DFT results

We ran r2SCAN with half a core hole on an O atom (of a hydroxyl; neighbours Zn at 2.08 Å (which has 5 O), In at 2.27 Å (6 O), In at 2.32 Å (6 O); H at 0.971 Å; 0.97 Å from the defect) at interstitial H (charge +1; as a hydroxyl; nearest metals Zn at 2.4 Å, In at 2.5 Å, In at 2.8 Å, Ga at 2.9 Å and Zn at 2.9 Å) in amorphous mixed oxide of indium, gallium and zinc in the atomic proportions 1:3:2 (remark: such values missed their lab check; a learned potential made the glass) and found that its shift of the onset of the O K-edge absorption (relative to the same atom without the defect) is 2.41 eV and its shift of the centroid of the O K-edge absorption (relative to the same atom without the defect) is 1.32 eV.